Computed values

diamond-cubic Ge, substitutional P atom next to a substitutional Sb atom (P(Ge)–Sb(Ge)), at the measured lattice, charge 0, atom: Ge with 1 P at 2.34 Å and 3 Ge at 2.45 to 2.46 Å, 2.3 Å from the defect by r2SCAN meta-GGA → ground-state Bader charge of Ge 0.16 e, Bader charge difference Δq of Ge (defective minus pristine crystal) 0.16 e